Task: estimate the MACE-MPA-0 (machine-learned potential) result for monoclinic ZnCd<sub>4</sub>MgSe<sub>6</sub> in Pm.
Answer: volume per atom 29 Å^3/atom

Task: estimate the DFT (PBE) result for LaYO3 in P3m1.
Answer: formation enthalpy -3.4 eV per atom

Task: estimate the vdW-DF-cx result for the point defect Hg<sub>Zn</sub> (next to 4 S) in tetragonal Zn<sub>5</sub>S<sub>4</sub>Se in I-4 (1 out of 15) (remark: doubtful: it includes the strain energy of another functional's geometry).
Answer: energy of substitution 1.2 eV

Q: What does r²SCAN+D3(BJ) give for a two-dimensional structure of monoclinic ThTe<sub>2</sub>I<sub>2</sub> in C2/m (2-layer slab)?
A: The ionisation energy is 5.7 eV.